Calculated properties

formula & symmetry & system & theory & remark & WF [eV] & expt. \\
\hline
TiN & Fm$\bar{3}$m & (331) facet, unreconstructed step, vicinal (111) with Ti-terminated terraces, second-lowest-energy edge in PBEsol at midway chemical potentials, least-coordinated atom Ti (2 neighbours), 0.33 N atoms per period missing compared with bulk and terraces & RPBE on rescaled PBEsol geometries & not checked against measurements & 3.59 & TiN (Fm-3m): work function 3.74 eV (approximate value) \\